| formula | space group | case | method | remark | result |
|---|---|---|---|---|---|
| adsorbed HCOO on Ir(111) with preadsorbed F at 11.6 atoms/nm² | - | 1.03 nm² cell | r2SCAN+rVV10//rev-vdW-DF2 | the same calculation in rev-vdW-DF2 missed its lab check on clean surfaces | formation energy E_f with respect to gaseous H2O, CH4 and H2 0.53 eV; coverage-induced change in adsorption energy from the clean surface (positive if weaker) -0.60 eV |
| monoclinic ZrO2 | P2_1/c, monoclinic | iron on the zirconium site (Fe_Zr), charge -1, spin 5/2, about C1 symmetry, nucleus: O with 3 Zr at 2.14 to 2.30 Å and 1 Fe at 2.17 Å, 2.17 Å from the atom with the most spin | DD-PBE0 on HSE06 geometries | - | isotropic part of the ¹⁷O hyperfine tensor -8.19 MHz; ¹⁷O dipolar hyperfine coupling T (A∥ = a_iso + 2T) -2.12 MHz; C_Q(¹⁷O) -1.25 MHz; net unpaired spin inside the atomic Voronoi polyhedron 0.073 electrons |
| amorphous InGaZnO_x (In/Ga/Zn molar ratio 2/3/1) | - | O vacancy (charge +1; the missing O was bonded to 2 In and 1 Ga; nearest metals In at 2.3 Å, In at 2.4 Å, Ga at 2.9 Å, In at 3.0 Å and Zn at 3.4 Å) | LAK on r2SCAN geometries | not checked against measurements; a learned potential made the glass; it may ionize in a larger cell; this form is never the stable one in HSE06 | standard deviation of the full EPR spectrum due to In, Ga and H hyperfine splittings 621.6 mT; root-mean-square width of the entire electron spin resonance spectrum arising from indium, gallium and hydrogen hyperfine interactions (neglecting the nucleus that broadens it most) 32.8 mT; participation ratio P of the spin distribution (~170-atom cell, whole cell = 1) 0.035 |
| Ag | Fm-3m, cubic | substitutional phosphorus atom (P_Ag) | RPBE + defect scattering theory | - | Δρ_0/c in the dilute limit 8.86 μΩ cm per at.% |
| single N-for-Mo substitution 4.6 Å deep in the Mo/Si-terminated (110) slab of tetragonal MoSi2 | - | N relaxes off the site | rev-vdW-DF2 | this method missed its lab check on pure metals | ΔE_sub (N from NH3(g) − 3/2 H2(g), Mo to Mo(s)) 4.86 eV |
| the reaction Al(CH3)Br* → Al(CH3)* + Br* on W(110) | - | - | harmonic transition-state theory on RPBE//rev-vdW-DF2 | a bond is so stretched that an adsorbate may be little more than its pieces | base-10 logarithm of the forward reaction rate constant in s⁻¹ at 200 °C 12.4; base-10 logarithm of the forward reaction rate constant in s⁻¹ at 300 °C 12.4; base-10 logarithm of the forward reaction rate constant in s⁻¹ at 400 °C 12.4 |
| reaction Ni(CH2CHCH2)Cp(g) + 2 SiH4(g) → NiSi2(s) + CpH(g) + CH3CHCH2(g) + 3 H2(g) | - | - | ωB97M-V with measured sublimation enthalpies and rev-vdW-DF2's formation energy of the solid | this method missed its lab check | ΔH_298K for the reaction -2.93 eV |
| (SH)_Te in free-standing monolayer 2H-MoTe2 | - | - | rev-vdW-DF2 | such values missed their lab check | E(-/2-) - E_VBM 1.83 eV; E_CBM - E(-/2-) -0.72 eV; ε(-1/-2) − E_vac -3.25 eV |
| Mo | Im-3m, cubic | free-standing (110) slab, 0.67 nm thick,, 3 atomic layers, with 7.1 F atoms/nm² adsorbed in an ordered layer on the top face, 300 K, current along [1-1-1], by projection on atomic spheres | r²SCAN | - | fraction of the ballistic conductance carried by the adsorbed F atoms 1.4 %; ballistic conductance projected onto layer 1 from the top, normalized to the total 32.7 %; ballistic conductance projected onto layer 2 from the top, normalized to the total 20.8 %; ballistic conductance projected onto layer 3 from the top, normalized to the total 45.0 % |
| interstitial O atom at the asymmetric Σ75 interface joining (3 -4 0) and (2 -11 10) faces of fcc Cu grains, 52.2° misorientation | - | site ranked 1 of 96 from the most stable by a learned potential, 1.04 solute atoms per nm² | GGA-PBEsol | not checked against measurements; may depend on the cell's size | segregation energy relative to the most stable bulk Cu site (negative = bound) -1.24 eV |
| initially bare Si0.5Ge0.5(100), with buckled dimers (p(2×2)), after adsorbing 4.9 Br per nm² | - | 1.23 nm² cell | r2SCAN+rVV10 | from a provisional projection; one random arrangement of the alloy | Br-Si ICOHP (avg.), added Br attached to 1 Si -6.42 eV; average covalent bond order ICOBI between Br and Si for newly added Br bonded to 1 Si 0.94 |
| Ru(0001), with a quarter layer of O in hcp hollows (2×2) | - | Br atom (in Br2Si; bonded to Si, and to Ru of the surface) of reacted SiBr4 (split into Br2Si (on O and Ru) and 2 × Br (on Ru)), coverage 0.99 per nm² | RPBE ΔSCF on r2SCAN+rVV10 geometries | its lab check passed, but had no case like this; other products may be lower | Br 3d5/2 core-level binding energy relative to E_F (calibrated against one experimental peak) 68.98 eV |
| gas-phase dissociation ZrCpH⁺ → ZrCp + H⁺ | - | - | ωB97M-V//ωB97X-D3(BJ) | not checked against measurements; a ground state's spin is unsure | ΔE_diss(0 K) 10.76 eV |
| alpha-quartz SiO2 | - | vanadium on the silicon site, net spin 1 μB at charge 0 and 2 μB at charge -1 | r²SCAN | - | mass-weighted atomic displacement between the relaxed 0 and -1 charge states 1.94 amu^½ Å; ΔR_max between charge states 0 and -1 0.14 Å |
| adlayer of iPr-amd on Ni-terminated δ-Ni2Si(100) (axes b < a < c) | - | 1.57 nm² cell, iPr-amd: N,N'-diisopropylacetamidinate | rev-vdW-DF2 | a forced packing, past saturation | work function Φ at 2.5 nm⁻² 3.31 eV; mean net charge per adsorbate from Bader analysis, coverage 2.5 per nm² -0.64 e |
| amorphous InGaZnO4 (cooled at 3 K/ps) | - | O atom (bonded to 2 In and 1 Ga; 2.71 Å from the defect) at an O vacancy holding one H (charge -1; as H on metal; the missing O was bonded to 2 In and 1 Zn; nearest metals Zn at 1.4 Å, Ga at 1.5 Å, In at 2.4 Å, Zn at 2.9 Å and Zn at 3.5 Å) | HSE06 on r2SCAN geometries | such values missed their lab check; a learned potential made the glass; metals trap two of the electrons, and in HSE06 such forms are almost never as stable as charge +1 | ¹⁷O QCC (C_Q) 6.11 MHz |
| diamond cubic Si | - | defect pair of a substitutional aluminum atom and a substitutional bismuth atom (Al_Si–Bi_Si), charge 0, atom: Si with 3 Si at 2.34 Å and 1 Al at 2.39 Å, 2.4 Å from the defect | HSE06 ΔSCF on r2SCAN geometries | such values missed their lab check; one k-point can split like atoms by about 0.3 eV; the frozen core may make Si's shifts 10 to 20% too large | ΔE_B(Si 2p) relative to the perfect crystal -0.53 eV |
| single GeSe sheet adopting the SnS crystal structure | - | at -2% strain along the armchair axis with the other axis held, uniform polarization reversal at fixed lattice | GGA-PBEsol | not checked against measurements | transition barrier between opposite polarization states 5.97 meV per 4-atom cell |
| Fe on Pt's site in free-standing monolayer 1T-PtSe2 | - | - | HSE | - | q_max (stable charge states) 0.00 e; minimum stable charge state -1 e |
| unsupported (100) nanosheet of 9 cation layers taken from cubic rock-salt MgO (Fm-3m) | - | bare | PBEsol on r2SCAN+rVV10 geometries | not checked against measurements | specific surface energy (mean of both faces) 1.00 J m⁻²; energy relative to the bulk rock salt (Fm-3m) phase 121.4 meV per cation; abs. face-to-face vacuum-level offset 0.00 eV |
| wurtzite AlN with La on 25% of the cation sites, with the dopants confined to every second basal plane | - | stress-free, Al36La12N48 cell, single domain | r2SCAN+rVV10 | - | frozen-ion piezoelectric constant e33 -0.69 C m⁻²; internal-strain contribution to the piezoelectric constant e33 1.37 C m⁻²; clamped-ion elastic modulus C33 376 GPa |
| LuNiGa | Pnma, orthorhombic | r2SCAN structure, axes b < a < c | r2SCAN + Boltzmann transport with a constant mean free path | this method missed its lab check; so anisotropic that a polycrystal's value can lie far from the mean | low-field Hall coefficient R_0 for H ∥ a at T = 295 K -1.94 ×10⁻¹⁰ m³/C; weak-field ordinary Hall coefficient at 295 K with the magnetic field along the b axis -3.00 ×10⁻¹⁰ m³/C; low-field ordinary R_H (295 K, H ∥ c) -0.932 ×10⁻¹⁰ m³/C; ordinary ⟨R_H⟩ (295 K, B → 0, orientation average) -1.96 ×10⁻¹⁰ m³/C |
| P + Ag system (two neutral atoms in free space) | - | lowest electronic state found | scalar-relativistic r2SCAN | - | energy of the next electron configuration found above the lowest at 1.3 Å separation 0.89 eV |
| ZnTe | F-43m | interstitial Ru | HSE | - | shortest Ru–Zn bond length, q = +2 2.79 Å; shortest Ru–Zn bond length, q = +1 2.71 Å; shortest Ru–Zn bond length, q = 0 2.65 Å; shortest Ru–Zn bond length, q = -2 2.44 Å |
| a-HfO2 with an OH site density of 6.7 sites/nm² | - | inhibitor layer of trimethoxy(phenyl)silane (bound by SiPh(OMe)3 + H* → SiC8H11O2* + CH4O), 1.19 nm² cell | rev-vdW-DF2//r2SCAN+rVV10 | r2SCAN+rVV10 missed its lab check on layers' densities and losses; one patch of a glass that a learned potential made; sensitive to the site | saturation packing density, limited by available sites or by a loss of over 1.1 eV in energy gain relative to the first molecule 2.5 molecules per nm² |
| gas-phase reaction AlCl2Br → AlClBr + Cl | - | - | a collision-limit estimate on PBE0-D3(BJ) | not checked against measurements | log10(k∞,max/s⁻¹) at 200 °C -34.2; log10(k∞,max/s⁻¹) at 300 °C -25.3; log10(k∞,max/s⁻¹) at 400 °C -19.0 |
| β-Si3N4 | P6_3/m, hexagonal | arsenic on the nitrogen site (As_N), charge -1, spin 1/2, on the N site with 3 Si at a mean 1.74 Å, about C1 symmetry, nucleus: Si with 4 N at 1.71 to 1.74 Å, 3.2 Å from the atom with the most spin | PBEsol on HSE06 geometries | this charge is never the stable one; the isotropic part lacks core polarization | ²⁹Si isotropic hyperfine coupling constant -122 MHz; b(²⁹Si) (A∥ = a + 2b) -6.51 MHz |
| Sc(cyclo[CCHCHCHCH])Cp2 adsorbed on Sc/Si-terminated ScSi(010) (axes c < a < b) | - | - | rev-vdW-DF2 | this method missed its lab check | energy of formation from Sc(s), CH4(g) and H2(g) 12.31 eV |
| electron-impact fragmentation of GeI2 gas into the cation GeI⁺ and the atomic anion I⁻ | - | - | PBE0-D3(BJ)//ωB97X-D3(BJ) | not checked against measurements | E_th (thermochemical, 0 K) 7.02 eV |
| aqueous cleavage of the Hf-O bond of Hf(OH)3-OAl(OH)2(H2O) (a cluster model of doped or mixed HfO2) by acid hydrolysis with H3O⁺ | - | 3 further explicit waters, etchant at 1 mol/L, hydrolysis | LC-ωPBE-D3(BJ)/SMD//B3LYP-D4 | this method missed its lab check; includes the metal's uptake of water; the metal may hold too few waters; forms with a further bridge, which can be much lower, were left out | complexation free energy at 25 °C (reactant complex minus separated reactants) -91.0 kJ mol⁻¹; free energy barrier to Hf–O bond breaking measured from the isolated reactants at 25 °C -42.7 kJ mol⁻¹; relative free energy of the product complex (PC) at 25 °C, with the sum of the isolated reactants set to zero -76.1 kJ mol⁻¹ |
| MoOI3 adsorbed on Si-terminated Mo3Si(110) | - | - | detailed balance with unit sticking on rev-vdW-DF2 | this method missed its lab check on binding energies | log10(k_des/s⁻¹) at 200 °C -24.6; log10(k_des/s⁻¹) at 300 °C -16.9; log10(k_des/s⁻¹) at 400 °C -11.6 |
| the gas-phase dissociative ionization e⁻ + OsO3 → OsO2 + O⁺ + 2 e⁻ | - | - | PBE0-D3(BJ)//ωB97X-D3(BJ) | not checked against measurements | E_th (thermochemical, 0 K) 19.83 eV |